First-principles data

At the DD-PBE0 on HSE06 geometries level, interstitial N in HfZrO4 in Pc (polar orthorhombic phase, Hf and Zr in alternate (001) planes, charge -2, spin 1/2, about C1 symmetry, nucleus: Zr with 7 O at 2.08 to 2.49 Å and 1 N at 2.27 Å, 2.27 Å from the atom with the most spin) (remark: this charge is never the stable one; the isotropic part lacks core polarization) shows a ⁹¹Zr anisotropic hyperfine coupling constant b (A∥ = a + 2b) of -1.83 MHz.